First-principles data

HISS gives the (100) Ti<sub>2</sub>Pd<sub>2</sub>Ag surface (space group P4/mbm, no. 127) (slab thickness = 11.1 Å) a calculated energy gap of 0.00 eV.

PBEsol gives the (100) Pb<sub>3</sub>Sn<sub>2</sub>S<sub>3</sub>Se<sub>2</sub> surface (space group I4mm, no. 107) (slab thickness = 8.4 Å) a calculated energy gap of 0.79 eV.